Calculated properties

We ran HSE on Ga substituting for In (14-fold site) in Ca4MgIn3 (R-3m) (1 in 12) and found that its density of states within about 0.4 eV of the Fermi level is 0.389 states/eV per atom. When niobium monosulfide (P-6m2) is calculated with GGA-PBEsol, the density of states within about 0.4 eV of the Fermi level is 0.580 states/eV per atom.